DFT results

Ca₃In₁₂Sn (space group P4/mmm) | r²SCAN | formation energy: -0.28 eV per atom
WMnRu₂ (space group Fm-3m) | r²SCAN | formation energy: -0.13 eV per atom
Mn₂FePt₉ (space group P4/mmm) | r²SCAN | formation energy: -0.45 eV per atom
Ag14ZnSb (space group Amm2) | r²SCAN | formation energy: 0.03 eV per atom
Fe₂Zn (space group I4₁/amd) | r²SCAN | formation energy: 0.01 eV per atom
C₆H₈N₂O₆ (space group P-1) | r2SCAN+rVV10 | formation energy: -0.66 eV per atom
Pd7Ge2Te (space group I4/mmm) | r²SCAN | formation energy: -0.39 eV per atom
Ta₄PtC₂ (space group Cmcm) | r²SCAN | formation energy: -0.68 eV per atom
ScGa2Al3 (space group C2/c) | r²SCAN | formation energy: -0.27 eV per atom
ordered K₁.₅Na₀.₅BeH₄ (space group P-3m1) | r²SCAN | formation energy: -0.35 eV per atom
Rb2K2F5 (space group Cmce) | r²SCAN | formation energy: -2.56 eV per atom
BaIrO3 (space group C2/c) | r²SCAN | formation energy: -1.79 eV per atom